Computed values

At the r²SCAN+rVV10 level, LiSc2Te3 in Immm, No. 71 shows a number of electrons in occupied 3d states per Sc atom of 1.8, an occupied Sc 3d band centre relative to E_F of -3.10 eV, a number of electrons in occupied 5s states per Te atom of 1.7, an occupied Te 5s band centre relative to E_F of -12.26 eV, a number of electrons in occupied 5p states per Te atom of 4.8 and an occupied Te 5p band centre relative to E_F of -3.88 eV.
At the r2SCAN level, LaAcSn6 in P4/mmm, No. 123 shows a number of electrons in occupied 5d states per La atom of 2.3, an occupied La 5d band centre relative to E_F of -2.87 eV, a number of electrons in occupied 4f states per La atom of 0.2, an occupied La 4f band centre relative to E_F of -1.16 eV, a number of electrons in occupied 6d states per Ac atom of 2.5 and an occupied Ac 6d band centre relative to E_F of -3.30 eV.
At the r2SCAN level, Ru2TiSi in P4/mmm, No. 123 shows a number of electrons in occupied 4d states per Ru atom of 7.5, an occupied Ru 4d band centre relative to E_F of -3.40 eV, a number of electrons in occupied 3d states per Ti atom of 2.8, an occupied Ti 3d band centre relative to E_F of -3.36 eV, a number of electrons in occupied 3p states per Si atom of 2.8 and an occupied Si 3p band centre relative to E_F of -4.98 eV.
According to r2SCAN, KLiPbF6 in P-31c, No. 163 has a number of electrons in occupied 2p states per F atom of 5.6 and an occupied F 2p band center relative to the valence band maximum of -0.79 eV.
At the r²SCAN+rVV10 level, C12H12Br4O2 in C2/c shows a number of electrons in occupied 2p states per C atom of 2.7, an occupied C 2p band center relative to the valence band maximum of -5.21 eV, a number of electrons in occupied 1s states per H atom of 0.7, an occupied H 1s band center relative to the valence band maximum of -5.55 eV, a number of electrons in occupied 2p states per O atom of 4.3 and an occupied O 2p band center relative to the valence band maximum of -3.62 eV.
According to r2SCAN, HfAgAuZn in F-43m, No. 216 has a number of electrons in occupied 5d states per Hf atom of 3.5, an occupied Hf 5d band centre relative to E_F of -2.65 eV, a number of electrons in occupied 4d states per Ag atom of 9.7, an occupied Ag 4d band centre relative to E_F of -5.56 eV, a number of electrons in occupied 5d states per Au atom of 9.5 and an occupied Au 5d band centre relative to E_F of -5.38 eV.
At the r2SCAN level, DyOsB4 in Pbam, No. 55 shows a number of electrons in occupied 5d states per Dy atom of 2.1, an occupied Dy 5d band centre relative to E_F of -4.58 eV, a number of electrons in occupied 5d states per Os atom of 6.7, an occupied Os 5d band centre relative to E_F of -3.74 eV, a number of electrons in occupied 2p states per B atom of 2.5 and an occupied B 2p band centre relative to E_F of -5.19 eV.
According to r²SCAN+rVV10, LaYGeSe in R3m has a number of electrons in occupied 4p states per Ge atom of 3.2, an occupied Ge 4p band centre relative to E_F of -1.04 eV, a number of electrons in occupied 4p states per Se atom of 4.6 and an occupied Se 4p band centre relative to E_F of -3.72 eV.
At the r2SCAN level, MnFe15 in Pm-3m shows a number of electrons in occupied 3d states per Mn atom of 5.5, an occupied Mn 3d band centre relative to E_F of -3.84 eV, a number of electrons in occupied 3d states per Fe atom of 6.8 and an occupied Fe 3d band centre relative to E_F of -2.44 eV.
At the r2SCAN level, Mg2PtZn6 in P-3m1, No. 164 shows a number of electrons in occupied 5d states per Pt atom of 9.4, an occupied Pt 5d band centre relative to E_F of -3.68 eV, a number of electrons in occupied 3d states per Zn atom of 10 and an occupied Zn 3d band centre relative to E_F of -7.71 eV.
According to r2SCAN, Y2Hf4In3N3 in C2/c, No. 15 has a number of electrons in occupied 4d states per Y atom of 1.9, an occupied Y 4d band centre relative to E_F of -2.67 eV, a number of electrons in occupied 5d states per Hf atom of 2.7, an occupied Hf 5d band centre relative to E_F of -3.01 eV, a number of electrons in occupied 5s states per In atom of 1.1 and an occupied In 5s band centre relative to E_F of -6.20 eV.
At the r2SCAN level, Ba4Cu11Te8S2 in Pm, No. 6 shows a number of electrons in occupied 5p states per Te atom of 4.9, an occupied Te 5p band centre relative to E_F of -3.08 eV, a number of electrons in occupied 3p states per S atom of 5.3 and an occupied S 3p band centre relative to E_F of -2.82 eV.
According to r2SCAN, Pa2O4Se in R-3m has a number of electrons in occupied 6d states per Pa atom of 1.6, an occupied Pa 6d band center relative to the valence band maximum of -5.02 eV, a number of electrons in occupied 5f states per Pa atom of 1.5, an occupied Pa 5f band center relative to the valence band maximum of -3.58 eV, a number of electrons in occupied 2p states per O atom of 4.5 and an occupied O 2p band center relative to the valence band maximum of -4.36 eV.
According to r2SCAN, LiLaPdSn in F-43m, No. 216 has a number of electrons in occupied 5d states per La atom of 2.5, an occupied La 5d band center relative to the valence band maximum of -2.00 eV, a number of electrons in occupied 4f states per La atom of 0.2, an occupied La 4f band center relative to the valence band maximum of -2.08 eV, a number of electrons in occupied 4d states per Pd atom of 9.2 and an occupied Pd 4d band center relative to the valence band maximum of -3.03 eV.
At the r2SCAN level, BaCu2GaAl2 in Cmcm, No. 63 shows a number of electrons in occupied 4p states per Ga atom of 2.6, an occupied Ga 4p band centre relative to E_F of -3.27 eV, a number of electrons in occupied 3p states per Al atom of 2.7 and an occupied Al 3p band centre relative to E_F of -3.03 eV.
At the r2SCAN level, Y6P5 in C2/m, No. 12 shows a number of electrons in occupied 4d states per Y atom of 2.0, a number of electrons in occupied 3p states per P atom of 4.0 and an occupied P 3p band centre relative to E_F of -2.86 eV.
At the r²SCAN+rVV10 level, MgSbO2Br in P2_1/m, No. 11 shows a number of electrons in occupied 5s states per Sb atom of 1.6, an occupied Sb 5s band center relative to the valence band maximum of -6.85 eV, a number of electrons in occupied 5p states per Sb atom of 1.5, an occupied Sb 5p band center relative to the valence band maximum of -4.48 eV, a number of electrons in occupied 2p states per O atom of 5.2 and an occupied O 2p band center relative to the valence band maximum of -4.08 eV.
At the r2SCAN level, Sc2H in Pna2_1, No. 33 shows a number of electrons in occupied 3d states per Sc atom of 1.9, an occupied Sc 3d band centre relative to E_F of -1.12 eV, a number of electrons in occupied 1s states per H atom of 1.3 and an occupied H 1s band centre relative to E_F of -6.06 eV.
At the r²SCAN+rVV10 level, Cs2KBi2Br9 in P-3m1, No. 164 shows a number of electrons in occupied 6p states per Bi atom of 2.1, a number of electrons in occupied 4p states per Br atom of 5.5 and an occupied Br 4p band center relative to the valence band maximum of -1.60 eV.
At the r2SCAN level, Sc2CoGeSi in C2/m, No. 12 shows a number of electrons in occupied 3d states per Sc atom of 1.9, an occupied Sc 3d band centre relative to E_F of -2.07 eV, a number of electrons in occupied 3d states per Co atom of 8.0, an occupied Co 3d band centre relative to E_F of -2.00 eV, a number of electrons in occupied 4s states per Ge atom of 1.4 and an occupied Ge 4s band centre relative to E_F of -9.00 eV.
According to r2SCAN, LiHP2O6 in C2/c, No. 15 has a number of electrons in occupied 1s states per H atom of 0.4, an occupied H 1s band center relative to the valence band maximum of -7.80 eV, a number of electrons in occupied 3p states per P atom of 1.2, an occupied P 3p band center relative to the valence band maximum of -5.65 eV, a number of electrons in occupied 2p states per O atom of 5.0 and an occupied O 2p band center relative to the valence band maximum of -2.86 eV.
At the r²SCAN+rVV10 level, C18H46Cl2N2O2Si2 in P-1, No. 2 shows a number of electrons in occupied 2p states per N atom of 3.6, an occupied N 2p band center relative to the valence band maximum of -7.08 eV, a number of electrons in occupied 1s states per H atom of 0.7, an occupied H 1s band center relative to the valence band maximum of -4.98 eV, a number of electrons in occupied 3p states per Si atom of 1.5 and an occupied Si 3p band center relative to the valence band maximum of -3.48 eV.
According to r2SCAN, AgTiO3 in P-1 has a number of electrons in occupied 4d states per Ag atom of 9.4, an occupied Ag 4d band center relative to the valence band maximum of -3.10 eV, a number of electrons in occupied 3d states per Ti atom of 2.0, an occupied Ti 3d band center relative to the valence band maximum of -3.82 eV, a number of electrons in occupied 2p states per O atom of 4.9 and an occupied O 2p band center relative to the valence band maximum of -3.18 eV.
According to r2SCAN, La2CuZn3 in Fmmm, No. 69 has a number of electrons in occupied 5d states per La atom of 2.7, an occupied La 5d band centre relative to E_F of -1.95 eV, a number of electrons in occupied 4f states per La atom of 0.2, an occupied La 4f band centre relative to E_F of -1.24 eV, a number of electrons in occupied 3d states per Cu atom of 9.7 and an occupied Cu 3d band centre relative to E_F of -3.03 eV.
According to r2SCAN, strontium hexafluoroplumbate(IV) in Fm-3m, No. 225 has a number of electrons in occupied 6s states per Pb atom of 0.7, an occupied Pb 6s band center relative to the valence band maximum of -5.38 eV, a number of electrons in occupied 6p states per Pb atom of 0.6, an occupied Pb 6p band center relative to the valence band maximum of -2.19 eV, a number of electrons in occupied 2p states per F atom of 5.6 and an occupied F 2p band center relative to the valence band maximum of -0.73 eV.
At the r2SCAN level, CaThB8 in Cmmm, No. 65 shows a number of electrons in occupied 6d states per Th atom of 2.4, an occupied Th 6d band centre relative to E_F of -4.27 eV, a number of electrons in occupied 5f states per Th atom of 0.6, an occupied Th 5f band centre relative to E_F of -2.65 eV, a number of electrons in occupied 2p states per B atom of 2.5 and an occupied B 2p band centre relative to E_F of -4.97 eV.
At the r2SCAN level, Ce2Np2S7 in Imm2, No. 44 shows a number of electrons in occupied 5d states per Ce atom of 1.9, a number of electrons in occupied 4f states per Ce atom of 1.1, an occupied Ce 4f band centre relative to E_F of -0.68 eV, a number of electrons in occupied 6d states per Np atom of 2.2, a number of electrons in occupied 5f states per Np atom of 4.0 and an occupied Np 5f band centre relative to E_F of -1.13 eV.
At the r2SCAN level, Ti2Rh5Ir in Pbam, No. 55 shows a number of electrons in occupied 3d states per Ti atom of 2.8, an occupied Ti 3d band centre relative to E_F of -2.41 eV, a number of electrons in occupied 4d states per Rh atom of 8.2, an occupied Rh 4d band centre relative to E_F of -2.85 eV, a number of electrons in occupied 5d states per Ir atom of 7.9 and an occupied Ir 5d band centre relative to E_F of -3.20 eV.
According to r²SCAN+rVV10, MgRhF6 in C2/m has a number of electrons in occupied 4d states per Rh atom of 6.6, an occupied Rh 4d band center relative to the valence band maximum of -3.26 eV, a number of electrons in occupied 2p states per F atom of 5.6 and an occupied F 2p band center relative to the valence band maximum of -3.74 eV.
According to r²SCAN+rVV10, CsHoMgCl6 in P312, No. 149 has a number of electrons in occupied 5p states per Cs atom of 6.0, an occupied Cs 5p band center relative to the valence band maximum of -5.51 eV, a number of electrons in occupied 5d states per Ho atom of 1.7, a number of electrons in occupied 3p states per Cl atom of 5.6 and an occupied Cl 3p band center relative to the valence band maximum of -0.97 eV.
According to r2SCAN, TlAg3S2 in Pbcn, No. 60 has a number of electrons in occupied 6s states per Tl atom of 1.9, an occupied Tl 6s band center relative to the valence band maximum of -4.93 eV, a number of electrons in occupied 6p states per Tl atom of 1.1, a number of electrons in occupied 4d states per Ag atom of 9.8, an occupied Ag 4d band center relative to the valence band maximum of -3.68 eV and a number of electrons in occupied 3p states per S atom of 4.9.
At the r2SCAN level, VFe8 in I4/mmm shows a number of electrons in occupied 3d states per V atom of 3.9, an occupied V 3d band centre relative to E_F of -2.37 eV, a number of electrons in occupied 3d states per Fe atom of 6.8 and an occupied Fe 3d band centre relative to E_F of -2.36 eV.